trigonal Na2Bi3Sc2TiOs3O18 (P3) by HSE -> ρ_calc 7.62 g/cm³
tetragonal YCoC (P4_2/mmc) by r²SCAN -> ρ_calc 5.79 g/cm³, energy relative to competing phases -43 meV per atom, cohesive energy Ec 5.86 eV per atom, density of states at the Fermi level 0.24 per eV per atom
trigonal YFeZnGe2 (P3m1) by r²SCAN -> ρ_calc 6.00 g/cm³, energy relative to competing phases 164 meV per atom, cohesive energy Ec 3.93 eV per atom, density of states at the Fermi level 0.19 per eV per atom
monoclinic Y2Mn4C5 (C2/m) by r²SCAN -> ρ_calc 5.92 g/cm³, energy relative to competing phases 104 meV per atom, cohesive energy Ec 5.56 eV per atom, density of states at the Fermi level 0.38 per eV per atom
rhombohedral NiSnO3 (R-3) by r2SCAN+U+rVV10 -> ρ_calc 6.77 g/cm³
monoclinic ScIrO4 (P2_1/c) by r²SCAN -> ρ_calc 7.46 g/cm³, energy relative to competing phases 29 meV per atom, cohesive energy Ec 5.81 eV per atom
Sn2GeSi (P-1) by r²SCAN -> ρ_calc 4.95 g/cm³, energy relative to competing phases 57 meV per atom, cohesive energy Ec 3.71 eV per atom, density of states at the Fermi level 0.03 per eV per atom
triclinic ScInHfS5 (P-1) by r2SCAN+rVV10 -> ρ_calc 4.49 g/cm³, energy relative to competing phases 40 meV per atom, cohesive energy Ec 5.19 eV per atom
monoclinic AlTiSe3 (P2_1/m) by r2SCAN+rVV10 -> ρ_calc 4.50 g/cm³, energy relative to competing phases 12 meV per atom, cohesive energy Ec 4.53 eV per atom, density of states at the Fermi level 0.23 per eV per atom
monoclinic SrInRuO5 (C2/m) by r²SCAN -> ρ_calc 6.11 g/cm³, energy relative to competing phases 50 meV per atom, cohesive energy Ec 4.97 eV per atom
rhombohedral B4C (R-3m) by SCAN -> ρ_calc 1.12 g/cm³, density of states at the Fermi level 0.22 per eV per atom [experiment: B4C (boron carbide type, R-3m): density = 2.52 g/cm³]
RhMo2Te4 (P-1) by r2SCAN+rVV10 -> ρ_calc 8.71 g/cm³, energy relative to competing phases 122 meV per atom, cohesive energy Ec 4.21 eV per atom, density of states at the Fermi level 0.32 per eV per atom
CoMn2O5(OH) (Pmn21) by r²SCAN -> ρ_calc 5.36 g/cm³, energy relative to competing phases 15 meV per atom, cohesive energy Ec 4.74 eV per atom
H-phase Ti2AlN by HSE -> ρ_calc 4.41 g/cm³, energy relative to competing phases -53 meV per atom [experiment: density = 4.31 g/cm³ (hexagonal H phase, 298 K, calculated from lattice parameters)]
tetragonal WTcO4 (I4_1md) by r²SCAN -> ρ_calc 8.69 g/cm³, energy relative to competing phases 43 meV per atom, cohesive energy Ec 6.17 eV per atom, density of states at the Fermi level 0.11 per eV per atom
orthorhombic Ga2RuO6 (Pnnm) by r²SCAN -> ρ_calc 5.17 g/cm³, energy relative to competing phases 139 meV per atom, cohesive energy Ec 4.65 eV per atom
trigonal AgGaNb2S5 (P3m1) by r2SCAN+rVV10 -> ρ_calc 5.08 g/cm³, energy relative to competing phases 75 meV per atom, cohesive energy Ec 4.86 eV per atom, density of states at the Fermi level 0.39 per eV per atom
ScSi3 (Pmma) by r²SCAN -> ρ_calc 2.81 g/cm³, energy relative to competing phases 24 meV per atom, cohesive energy Ec 4.92 eV per atom, density of states at the Fermi level 0.27 per eV per atom
trigonal GdBiO3 (P31m) by r²SCAN -> ρ_calc 9.07 g/cm³, energy relative to competing phases 102 meV per atom, cohesive energy Ec 5.40 eV per atom
monoclinic Ta5B3 (P2/m) by r²SCAN -> ρ_calc 14.87 g/cm³, energy relative to competing phases 61 meV per atom, cohesive energy Ec 7.93 eV per atom, density of states at the Fermi level 0.30 per eV per atom
Gd2Mg2O5 (Pnnm) by r²SCAN -> ρ_calc 6.01 g/cm³, energy relative to competing phases 118 meV per atom, cohesive energy Ec 6.12 eV per atom
monoclinic Cu3VO6 (P2_1/c) by r²SCAN -> ρ_calc 5.28 g/cm³, energy relative to competing phases 14 meV per atom, cohesive energy Ec 4.68 eV per atom
orthorhombic Ti3O5 (Cmcm) by r²SCAN -> ρ_calc 4.02 g/cm³, energy relative to competing phases 5 meV per atom, density of states at the Fermi level 0.33 per eV per atom [experiment: Ti3O5 (β): density = 4.29 g/cm³]
triclinic SnTaO2N (P-1) by rev-vdW-DF2 -> ρ_calc 6.87 g/cm³, energy relative to competing phases 100 meV per atom
orthorhombic Tm2GeTe4 (Pnma) by r2SCAN+rVV10 -> ρ_calc 6.85 g/cm³, energy relative to competing phases 99 meV per atom
CrGe2O6 (Fdd2) by r²SCAN -> ρ_calc 5.79 g/cm³, energy relative to competing phases 24 meV per atom, cohesive energy Ec 5.06 eV per atom
orthorhombic LaYTiO5 (Pnma) by r2SCAN+rVV10 -> ρ_calc 5.17 g/cm³, energy relative to competing phases 24 meV per atom, cohesive energy Ec 7.21 eV per atom
monoclinic RhBi2 by r2SCAN+rVV10 -> ρ_calc 11.81 g/cm³, energy relative to competing phases -50 meV per atom, cohesive energy Ec 3.87 eV per atom, density of states at the Fermi level 0.16 per eV per atom [experiment: density = 12.06 g/cm³ (α, powder, 293 K, annealed at 250 C, immersion in CCl4)]
tetragonal WBeB (I4_1md) by r²SCAN -> ρ_calc 12.20 g/cm³, energy relative to competing phases 89 meV per atom, cohesive energy Ec 6.24 eV per atom, density of states at the Fermi level 0.31 per eV per atom
rhombohedral Ga2Al10O17 (R3m) by r²SCAN -> ρ_calc 3.62 g/cm³, cohesive energy Ec 6.11 eV per atom
monoclinic SrCu2F6 (C2/m) by r²SCAN -> ρ_calc 4.18 g/cm³, energy relative to competing phases 48 meV per atom, cohesive energy Ec 4.25 eV per atom
tetragonal Sc(AsF6)F2 (P4_2/m) by r2SCAN+rVV10 -> ρ_calc 2.30 g/cm³, energy relative to competing phases 10 meV per atom, cohesive energy Ec 4.49 eV per atom